DFT results

| Compound | Case | Method | Bond distance between the gallium centre and the carboxyl O donor atom [Å] | Shortest Ga–Ow bond distance [Å] | Longest Ga–OH2 bond length [Å] |
|---|---|---|---|---|---|
| aqueous [Ga(C2HO4)(H2O)5]²⁺ | octahedral, singlet, ligand bound by 1 carboxyl O, protonated at carboxyl O; ligand, in any protonation state: oxalate | B3LYP-D4/C-PCM with no outer waters | 1.949 | 1.990 | 2.020 |